Computed values

m-TaS3 by r²SCAN+rVV10 -> reflectance (450 nm) 34 %, reflectance (550 nm) 34 %, reflectance (633 nm) 30 %, reflectance (650 nm) 29 %
Y4CO3 (P2/c, No. 13) by r²SCAN -> reflectance (450 nm) 13 %, reflectance (550 nm) 35 %, reflectance (633 nm) 78 %, reflectance (650 nm) 80 %
EuOsRhSi2 (I-4m2) by r²SCAN -> reflectance (450 nm) 46 %, reflectance (550 nm) 45 %, reflectance (633 nm) 45 %, reflectance (650 nm) 44 %
AgGaTe2 (R3m, No. 160) by r²SCAN+rVV10 -> reflectance (450 nm) 30 %, reflectance (550 nm) 26 %, reflectance (633 nm) 25 %, reflectance (650 nm) 25 %
Ti2GaSb3 (P-4m2, No. 115) by r²SCAN -> reflectance (450 nm) 55 %, reflectance (550 nm) 51 %, reflectance (633 nm) 52 %, reflectance (650 nm) 52 %
Pd5Zn6 (Immm, No. 71) by r²SCAN -> reflectance (450 nm) 52 %, reflectance (550 nm) 60 %, reflectance (633 nm) 68 %, reflectance (650 nm) 69 %
Y3Ni2In4 (P-6, No. 174) by r²SCAN -> reflectance (450 nm) 50 %, reflectance (550 nm) 54 %, reflectance (633 nm) 56 %, reflectance (650 nm) 55 %
La4BiSe3 (I4/mmm) by r²SCAN+rVV10 -> reflectance (450 nm) 23 %, reflectance (550 nm) 23 %, reflectance (633 nm) 20 %, reflectance (650 nm) 18 %
LaCuAl4 (Cmcm) by r²SCAN -> reflectance (450 nm) 65 %, reflectance (550 nm) 63 %, reflectance (633 nm) 63 %, reflectance (650 nm) 63 %
InP3 (R-3m, No. 166) by r²SCAN -> reflectance (450 nm) 43 %, reflectance (550 nm) 46 %, reflectance (633 nm) 49 %, reflectance (650 nm) 49 %
Pt7SnSb2 (I4/mmm, No. 139) by r²SCAN -> reflectance (450 nm) 54 %, reflectance (550 nm) 59 %, reflectance (633 nm) 62 %, reflectance (650 nm) 63 %
SrLaIn4 (Imm2) by r²SCAN -> reflectance (450 nm) 56 %, reflectance (550 nm) 56 %, reflectance (633 nm) 57 %, reflectance (650 nm) 58 %
Mg2NiP (Amm2, No. 38) by r²SCAN -> reflectance (450 nm) 40 %, reflectance (550 nm) 46 %, reflectance (633 nm) 53 %, reflectance (650 nm) 55 %
La5In2Si (Pbam, No. 55) by r²SCAN -> reflectance (450 nm) 52 %, reflectance (550 nm) 55 %, reflectance (633 nm) 56 %, reflectance (650 nm) 56 %
CaAu6Sn2 (P4/mmm, No. 123) by r²SCAN -> reflectance (450 nm) 64 %, reflectance (550 nm) 64 %, reflectance (633 nm) 59 %, reflectance (650 nm) 58 %
Ba2Zn3InGa4 (P-4m2, No. 115) by r²SCAN -> reflectance (450 nm) 56 %, reflectance (550 nm) 54 %, reflectance (633 nm) 53 %, reflectance (650 nm) 52 %
Sr2Rh4ZnGe3 (P-4m2, No. 115) by r²SCAN -> reflectance (450 nm) 53 %, reflectance (550 nm) 54 %, reflectance (633 nm) 57 %, reflectance (650 nm) 57 %
Sr2ZnSn3 (Cm, No. 8) by r²SCAN -> reflectance (450 nm) 47 %, reflectance (550 nm) 48 %, reflectance (633 nm) 45 %, reflectance (650 nm) 45 %
Ca3PdN (Pm-3m, No. 221) by r²SCAN -> reflectance (450 nm) 37 %, reflectance (550 nm) 39 %, reflectance (633 nm) 37 %, reflectance (650 nm) 35 %
SrAs2 (Pnma, No. 62) by r²SCAN+rVV10 -> reflectance (450 nm) 36 %, reflectance (550 nm) 35 %, reflectance (633 nm) 33 %, reflectance (650 nm) 33 %
TmAl (Pbcm) by r²SCAN -> reflectance (450 nm) 52 %, reflectance (550 nm) 55 %, reflectance (633 nm) 58 %, reflectance (650 nm) 59 %
BiSc4Te3 (I4/mmm) by r²SCAN+rVV10 -> reflectance (450 nm) 34 %, reflectance (550 nm) 28 %, reflectance (633 nm) 27 %, reflectance (650 nm) 27 %
Pd5Cu2Si (Pbam, No. 55) by r²SCAN -> reflectance (450 nm) 54 %, reflectance (550 nm) 58 %, reflectance (633 nm) 62 %, reflectance (650 nm) 62 %
Sr2IrZn3Ge4 (P-4m2, No. 115) by r²SCAN -> reflectance (450 nm) 55 %, reflectance (550 nm) 45 %, reflectance (633 nm) 54 %, reflectance (650 nm) 57 %